DFT results

We ran r2SCAN with HSE06 band edges on an Ag(Zn) center in silver zinc gallium sulfide (AgZnGaS₃) (Cm) (in the growth that favours it most) and found that its formation energy with the Fermi level at midgap is 0.05 eV.
When Au2 Ca1 Ge1 S4 (I222) is calculated with r2SCAN+rVV10, the out-of-plane distance between a layer's outermost nuclei is 2.76 Å, the centre-to-centre layer separation in the crystal is 4.23 Å and the shortest interlayer contact is 3.23 Å.
When Ag1 In3 P2 Se2 (P4̄m2) is calculated with r2SCAN+rVV10, the enthalpy of formation is -0.42 eV/atom.
When a V(Ga)-N(P) pair in gallium phosphide (GaP) is calculated with DFT-HSE06 (remark: N_P–v_Ga can rearrange into a lower defect), the net magnetic moment of the defect with charge 0 is 3 μB, the net magnetic moment of the defect with charge -1 is 2 μB, the net magnetic moment of the defect with charge -2 is 1 μB and the net magnetic moment of the defect with charge -3 is 0 μB.
We ran DFT-r2SCAN on a neutral Y vacancy in YCuIn (P-62m) (Y-rich) and found that its defect formation energy without geometry optimisation is 3.32 eV and its change in net magnetic moment is 0.0 μB.
When Ag vacancy in AgAlSiSe4 (I-4) is calculated with r2SCAN+rVV10 with HSE06 band edges (remark: further charges may be stable), the number of unpaired electrons in the 0 charge state is 1 and the number of unpaired electrons in the -1 charge state is 0.00.
We ran DFT-r2SCAN on calcium lanthanum iron oxide (CaLaFe₂O₆) (Pmn2₁) and found that its enthalpy of formation is -2.53 eV/atom.
When an Er(Cd) center in hawleyite (CdS) is calculated with r2SCAN with HSE06 band edges (remark: further charges may be stable; 4f levels left out), the (+/0) charge transition level above the VBM is 2.08 eV and the (+/0) charge transition level below the CBM is 0.03 eV.